Formula  Symmetry  Method  Remark  Formation energy referenced to the P21/m phases of Ca₂Rh₂SiGeN₂ and Ca₂Rh₂SnSiN₂ [meV atom⁻¹]
SnRh₄Ca₄Si₂GeN₄  Pm, No. 6  vdW-DF2  doubtful: it includes the strain energy of another functional's geometry  8.381